First-principles data

Mg<sub>2</sub>NiS<sub>3</sub>O [Amm2] by TPSS -> DOS within ~0.4 eV of E<sub>F</sub> 0.270 states/eV per atom
Ti<sub>5</sub>Pd<sub>3</sub> [P4/mmm], (110) surface plane, thickness t = 8.2 Å by N12 (remark: doubtful: it includes the strain energy of another functional's geometry) -> surface energy σ 2.05 J/m²
ScTiCo<sub>2</sub>, (110) film, ca. 8 Å thick, outermost scandium exchanged for yttrium by DFT-PBEsol -> average nearest-neighbour interatomic distance 2.466 Å, thickness between the outermost atoms 7.279 Å, substituent–host nearest-neighbor distance in the film 2.832 Å
La<sub>2</sub>Co<sub>3</sub>RhPt<sub>6</sub> [C2/m] by DFT-HSE06 (remark: not the ground state; doubtful: the cell isn't fully relaxed) -> volume per atom 17.9 Å³ per atom
CaIr<sub>4</sub>Zn<sub>8</sub> [I4/mmm] by DFT-HSE06 -> compression modulus 129 GPa
HfMnIr<sub>2</sub> [Fm-3m], (110) surface plane, thickness t = 8.9 Å by DFT-PBEsol -> E<sub>vac</sub> − E<sub>F</sub> 4.54 eV
CaAu<sub>2</sub>Al [R-3m], (11-20) surface plane, thickness t = 8.9 Å by rev-vdW-DF2 (remark: doubtful) -> DOS within ~0.2 eV of E<sub>F</sub> 0.640 states/eV per atom
RuRh<sub>2</sub>Ga<sub>3</sub> [P4/mmm], neutral point defect V<sub>Ga</sub> (14-fold site), 24-atom simulation cell by HSE12s -> DOS within ~0.4 eV of E<sub>F</sub> 0.308 states/eV per atom
Bi3TeSe3 [P21/m], (010) surface, 10.1 Å film by DFT-PBEsol -> E<sub>vac</sub> − E<sub>F</sub> 4.27 eV
Al<sub>2</sub>NP [Pmn2<sub>1</sub>] by PBE0-1/3 -> calculated widest gap in the density of states around E<sub>F</sub> 2.219 eV, calculated energy separation between the highest filled and lowest empty states 2.219 eV
Ta<sub>15</sub>Nb [Cmmm], point defect Ti<sub>Ta</sub> (site 2 of 7), 1-in-45 replacement by DFT-HSE06 -> substitution energy 0.28 eV
MgBi<sub>2</sub>O<sub>6</sub> [P4<sub>2</sub>/mnm], point defect As<sub>Bi</sub>, x_As = 6.25% by DFT-r2SCAN -> calculated energy separation between the highest filled and lowest empty states 0.076 eV
MoB [C2/c], point defect Au<sub>Mo</sub>, 1-in-14 replacement by r2SCAN-L (remark: doubtful: it includes the strain energy of another functional's geometry) -> substitution energy 3.66 eV
Mg<sub>2</sub>Au<sub>9</sub>Zn [P4/mmm] by DFT-r2SCAN -> lattice constant a 4.079 Å, unit-cell edge length c 12.32 Å
CdZn<sub>6</sub>Se<sub>7</sub> [R3m], neutral point defect V<sub>Se</sub> (site 4 of 7), vs. pure elements, 42 atoms/cell by PET-MAD-S 1.6+D3(BJ) (machine-learned potential) -> energy of formation 3.93 eV
La<sub>5</sub>NS<sub>4</sub> [I4/mmm] by DFT-PBEsol (remark: without LO-TO splitting) -> highest-frequency Γ mode without LO–TO splitting 303 cm^-1
Ag<sub>2</sub>In<sub>2</sub>Te<sub>3</sub>Se [Pc] by DFT-r2SCAN -> formation energy -0.41 eV/atom
B2 PdIn, point defect Fe<sub>Pd</sub>, x_Fe = 12.5% by DFT-PBEsol -> lattice constant a 3.234 Å, mean dopant–neighbour distance over the 8 closest atoms 2.770 Å, relative variation of the volume per atom -1.192 %
Ba<sub>3</sub>SrIr<sub>2</sub>O<sub>8</sub> [Amm2] by DFT-r2SCAN -> mean Sr–neighbor distance (9 nearest neighbors) 2.726 Å
BaSn<sub>5</sub>Te<sub>6</sub> [C2/m] by OFR2 (remark: doubtful: it includes the strain energy of another functional's geometry) -> formation energy -0.51 eV/atom
Mg<sub>2</sub>Sc<sub>3</sub>Ni<sub>2</sub>, (110) film, slab thickness of about 11 Å, surface indexed in the ordered cell by DFT (LDA) -> net magnetic moment μ 0.00 Bohr magnetons per atom
Hf<sub>3</sub>Zr<sub>2</sub>S<sub>6</sub>Se<sub>4</sub> [P3m1], neutral point defect V<sub>Hf</sub> (next to 6 S), vs. pure elements, 45 atoms/cell by r2SCAN+rVV10 (remark: doubtful: it includes the strain energy of another functional's geometry) -> energy of formation 7.86 eV
Sr2Ni3 [Cmce] by DFT-PBEsol -> formation energy -0.01 eV/atom
double perovskite MgLa<sub>2</sub>GeO<sub>6</sub>, point defect W<sub>La</sub>, 1-in-6 replacement by DFT-PBEsol -> total spin moment m<sub>s</sub> of the cell 3 μ_B, largest single-site spin moment (m<sub>max</sub>) 2.104 μ_B